First-principles data

c-C(CH2CH3)CH2CH2CH2CH2CH/Ru(0001) / rev-vdW-DF2 / minimum adsorbate–surface H–Ru distance 1.86 Å / minimum adsorbate–surface C–Ru distance 2.19 Å / r_max(C–C), adsorbate-internal bonds 1.54 Å / intramolecular C–H bond length of the adsorbed species 1.17 Å